| compound | case | theory | remark | result |
|---|---|---|---|---|
| gaseous HfF3(OH) | name: trifluoro(hydroxo)hafnium | ωB97M-V without VV10//ωB97X-D3(BJ) | - | permanent electric dipole moment 2.68 D |
| a regular Ga-O bond near the interface of amorphous Al2O3 on amorphous InGa3Zn2O8 | 0.9 Å into the amorphous InGa3Zn2O8 from interface 2, total charge 0, reaction: Ga-O + H2O → Ga-OH + H-O | RPBE + transition-state theory with a kT/h prefactor | one path at one site in one model; not checked against measurements | log10(k_reverse [s⁻¹]) at 125 °C, incl. ZPE 4.5; log10(k_reverse [s⁻¹]) at 400 °C, incl. ZPE 8.2 |
| gas-phase dissociative ionization e⁻ + IrCp(C2H4) → Ir(C2H4) + Cp⁺ + 2 e⁻ | - | ωB97M-V//ωB97X-D3(BJ) | not checked against measurements | thermochemical threshold at 0 K 12.16 eV |
| the reaction AlH3Br* → AlH2Br* + H* on W(110) | - | harmonic transition-state theory on r2SCAN+rVV10//rev-vdW-DF2 | the same calculation in rev-vdW-DF2 missed its lab check on barriers | log10 of the forward rate constant in s⁻¹ at 200 °C 13.0; log10 of the forward rate constant in s⁻¹ at 300 °C 13.0; log10 of the forward rate constant in s⁻¹ at 400 °C 13.0; 300 °C reverse rate constant per site at unit coverages, log10(k/s⁻¹) 10.0 |